Calculated properties

LaRh2Si2 (space group I4/mmm) by PET-MAD-S 1.6 (machine-learned potential) => cell volume per atom 17.7 Å3/atom
ordered PtS0.5Se0.75Te0.75 (space group Pm), neutral Se_Te (site 3 of 3), 24 atoms per supercell by DFT (PBEsol) => mean radial displacement of the defect's first coordination shell (positive outward) -0.028 angstrom, largest displacement of a host atom 0.079 angstrom
TiRu6Si5 (space group Cmmm) by r2SCAN meta-GGA => cell volume per atom 12.6 Å3/atom
ZrTa5Ru6(001) surface (space group P2/m), 6.8 Å thick film by r2SCAN meta-GGA => computed E_gap 0.00 eV